Calculated properties

monoclinic HfO2, Rh interstitial (Rh_i), charge +1, atom: Hf with 7 O at 2.08 to 2.24 Å and 1 Rh at 2.51 Å, 2.5 Å from the defect by r2SCAN ΔSCF (remark: such values missed their lab check, which had only other elements; the frozen core may make Hf's shifts 10 to 20% too large) -> core-level Hf 4f binding-energy shift (relative to the perfect crystal) -0.02 eV, initial-state part of the Hf 4f shift (relative to the perfect crystal) 0.19 eV, final-state (screening) part of the Hf 4f shift (relative to the perfect crystal) -0.21 eV